Task: estimate the transition-state theory on r²SCAN+rVV10 (no better than guessing on published processes) result for the initial uptake of tetrakis(dimethylamido)hafnium after the inhibitor butanal (100 Pa; a full layer wherever it stays) on adsorbate-free C54-TiSi2(001) with respect to amorphous HfO2 with 6.7 surface OH groups/nm² (P_prec = 10 Pa) (remark: this method missed its lab check on sticking probabilities; first steps on ideal surfaces, not a film's selectivity; one patch of a glass that a learned potential made; the slab has a lower form; this approach missed its lab check on selectivity; uptake on HfO2 is rough; uptake on TiSi2(001) is rough).
Answer: log10 of the uptake rate on TiSi2(001) over that on HfO2 (150 °C) -12.7 and log10 of the uptake rate on TiSi2(001) over that on HfO2 (250 °C) -12.4